DFT results

crystal & symmetry & case & observed & theory & result \\
\hline
hexagonal W2S3Se & P-6m2 & - & - & rev-vdW-DF2 & theoretical density 8.071 g/cm^3; mean distance to the closest neighbouring atom 2.439 Å; unit cell dimension a 3.202 Å; unit-cell parameter c 25.15 Å; average distance from the W site to its 6 nearest neighbors 2.449 Å \\
orthorhombic NaH2OCl & Cmcm & external pressure of 4.5 GPa & - & HSE06@PBE & computed direct gap E_g,dir 7.186 eV \\
cubic Ca2WReO6 & Fm-3m & - & - & DFT (PBEsol) & volume per atom 12 A^3/atom \\
SrSnO3 & R-3 & -1% uniaxial strain along [0001] & unstrained SrSnO3 (orthorhombic perovskite, Pnma): band gap 4.27 eV (indirect) & HSE06@PBE & computed electronic band gap 4.5 eV \\